First-principles data

PBE+D3(BJ) gives Se1 Te1 (C2) a mean interatomic distance between tellurium and its 2 nearest neighbouring atoms of 2.674 Å and a mean interatomic distance between selenium and its 2 nearest neighbouring atoms of 2.674 Å.